Within DD-r²SCAN, the Ir interstitial in GaN (total spin moment of 0 μB in the +1 charge state and 1 μB in the 0 charge state) (remark: a lower electronic state was found; such values missed their lab check) is found to have a reorganization energy in charge state +1, from the optimized geometry of charge state 0 of 1.30 eV, a HR factor, q = +1, starting at the q = 0 geometry of 65, an energy of the effective phonon mode at charge +1, 1D configuration coordinate for the +1/0 transition of 18 meV, a reorganization energy in charge state 0, from the optimized geometry of charge state +1 of 0.88 eV, a HR factor, q = 0, starting at the q = +1 geometry of 47 and an energy of the effective phonon mode at charge 0, 1D configuration coordinate for the +1/0 transition of 16 meV.